Simulation summary

Q: What does HSE06+D3 give for SnCl3Br (Pmn21) (at 1.5 GPa)?
A: The calculated energy band gap is 4.17 eV.

Q: What does DFT-HSE06 give for RhFr2F5 (P4/mmm, No. 123) (-1% equibiaxial strain in (001))?
A: The calculated energy band gap is 2.45 eV.

In the lab, InGaP2 (phase not stated) shows a band gap of 1.83 eV (p-type layer in tandem cell).
Task: estimate the DFT-HSE06 result for InGaP2 (P3m1).
Answer: calculated energy band gap 1.46 eV

Task: estimate the DFT-r2SCAN result for SrBaRbO6Br (R3m, No. 160) (remark: doubtful: two programs disagree under PBEsol).
Answer: calculated energy band gap 1.68 eV

Task: estimate the TPSS result for Ir5TiP (P4/mmm, No. 123) (lattice fixed to that of TiPt5P).
Answer: calculated energy band gap 0.00 eV

Q: What does HISS give for In3Sc2Mg (P2/m, No. 10)?
A: The calculated energy band gap is 0.00 eV.

Task: estimate the DFT-HSE06 result for Sr4SbBiO (I4mm, No. 107).
Answer: calculated energy band gap 1.57 eV

Q: What does DFT-r2SCAN give for SnPS3 (R-3) (-2% uniaxial strain along [11-20])?
A: The calculated energy band gap is 1.65 eV.

In the lab, Li2O (Fm-3m) shows a band gap of 8.0 eV (single crystal).
Task: estimate the DFT-PBEsol result for antifluorite lithium oxide.
Answer: calculated energy band gap 4.88 eV

Task: estimate the sX-LDA result for CaBa4Se3S2 (Cm).
Answer: calculated energy band gap 2.54 eV

Task: estimate the SCAN result for Sn3HfS6Se2 (R-3m, No. 166).
Answer: calculated energy band gap 0.78 eV

Task: estimate the rMS-RPBEl result for SrBaRbO6Cl (R3m, No. 160).
Answer: calculated energy band gap 1.78 eV

Task: estimate the DFT-HSE06 result for LaScRu (P4/nmm).
Answer: calculated energy band gap 0.00 eV

Task: estimate the DFT-HSE06 result for CuBa2TeO6 (I4/mmm, No. 139).
Answer: calculated energy band gap 2.29 eV

Q: What does DFT-HSE06 give for InSiO3 (P-31m, No. 162)?
A: The calculated energy band gap is 3.31 eV.

Experimentally, unstrained Ga2O3 (C2/m) has a band gap of 4.8 eV (approximate).
Task: estimate the DD-r2SCANH result for monoclinic gallium(III) oxide (+3% equibiaxial strain in (010)).
Answer: calculated energy band gap 5.01 eV